{"formula": "Si", "case": "complex formed by iron at an interstitial site and germanium on a lattice site (Feᵢ–Ge_Si), charge +1, spin 3/2, about Cs symmetry, nucleus: Ge with 4 Si at 2.39 to 2.43 Å and 1 Fe at 2.83 Å, part of the defect, 2.83 Å from the atom with the most spin", "xc": "HSE", "net spin on the atom (in its Voronoi cell) [electrons]": -0.018, "net s spin on the atom (in its PAW sphere) [electrons]": 0.001, "net p spin on the atom (in its PAW sphere) [electrons]": -0.013, "net d spin on the atom (in its PAW sphere) [electrons]": 0.003}
{"formula": "4H-SiC", "case": "complex formed by hydrogen at an interstitial site and boron at the carbon position (Hᵢ–B_C), 4H polytype, charge -1, spin 1/2, on the quasi-cubic site of C, about Cs symmetry, nucleus: Si with 3 C at 1.89 to 1.91 Å and 1 B at 1.93 Å, 2.9 Å from the atom with the most spin, mean of 2 alike", "xc": "DD-PBE0 on HSE06 geometries", "remark": "this charge is never the stable one", "net spin on the atom (in its Voronoi cell) [electrons]": 0.048}
{"formula": "monoclinic HfO2", "sg": "P21/c", "case": "F on O's site next to a vacancy of O, charge 0, spin 1/2, on the O site with 4 Hf at a mean 2.20 Å and the O site with 3 Hf at a mean 2.08 Å, about C1 symmetry, nucleus: Hf with 6 O at 2.03 to 2.28 Å, 3.28 Å from the atom with the most spin", "xc": "HSE", "net spin on the atom (in its Voronoi cell) [electrons]": 0.069, "net p spin on the atom (in its PAW sphere) [electrons]": 0.001, "net d spin on the atom (in its PAW sphere) [electrons]": 0.048}